When a substitutional Ga impurity at the Si site in 3C-SiC (charge -1, no free-carrier scattering) is calculated with HSE06 (partly with r²SCAN force constants) + T-matrix and Boltzmann transport (remark: the same calculation in r2SCAN missed its lab check on dopants that give free carriers; the defect's scattering is probably a little low; may not be converged in the phonon mesh), the lattice thermal conductivity at 300 K for a defect concentration of 1 × 10¹⁷ cm⁻³ is 539 W/(m·K), the phonon heat conductivity for 1 × 10¹⁸ defects per cubic centimetre at 300 K is 523 W/(m·K), the phonon contribution to the thermal conductivity at 300 K with 1 × 10¹⁹ defects per cm³ is 437 W/(m·K), the κ<sub>ph</sub> (T = 300 K, N<sub>def</sub> = 1 × 10²⁰ cm⁻³) is 261 W/(m·K) and the lattice thermal conductivity at 300 K for a defect concentration of 1 × 10²¹ cm⁻³ is 116 W/(m·K). We ran PBEsol (partly with r²SCAN force constants) + T-matrix and Boltzmann transport on a substitutional Pt impurity in C (Fd-3m) (charge -1, 3 unpaired electrons, no free-carrier scattering) (remark: the same calculation in r2SCAN missed its lab check on dopants that give free carriers; leaves out scattering by the defect's spin or reorientation; from a small supercell, whose images affect the defect strongly) and found that its lattice thermal conductivity at 300 K for a defect concentration of 1 × 10¹⁷ cm⁻³ is 2280 W/(m·K), its phonon heat conductivity for 1 × 10¹⁸ defects per cubic centimetre at 300 K is 2120 W/(m·K), its phonon contribution to the thermal conductivity at 300 K with 1 × 10¹⁹ defects per cm³ is 1430 W/(m·K) and its κ<sub>ph</sub> (T = 300 K, N<sub>def</sub> = 1 × 10²⁰ cm⁻³) is 444 W/(m·K).